Simulation summary

TiN(111), with a full layer of NH in the places of the next N versus amorphous HfO2 with 6.7 OH per nm², initial uptake of MoO2Cl2 after the inhibitor (dimethylamino)trimethylsilane (100 Pa; a layer with a one-molecule gap in each cell wherever it stays), precursor at 10 Pa by transition-state theory on optB88-vdW//r2SCAN+rVV10 (no better than guessing on published processes) (remark: r2SCAN+rVV10 missed its lab check on sticking probabilities; first steps on ideal surfaces, not a film's selectivity; one patch of a glass that a learned potential made; the limits are for a further step that takes 1 s or no time; this approach missed its lab check on selectivity) -> lower limit of log10 of the uptake rate on NH-covered TiN over that on HfO2 (250 °C) -6.3, upper limit of log10 of the uptake rate on NH-covered TiN over that on HfO2 (250 °C) -2.3